PBEsol run on MgLa9Sn2 (space group P4/mmm), neutral V_Sn defect, 24-atom supercell (remark: doubtful: the average over energy may be far from the value at the Fermi level itself, and can even change the other way) finished: density of electronic states g(E) within roughly 0.4 eV on either side of the Fermi level = 1.372 states/eV per atom
rev-vdW-DF2 run on TaNbW2Se8 (space group P3m1) finished: density of electronic states g(E) within roughly 0.4 eV on either side of the Fermi level = 0.380 states/eV per atom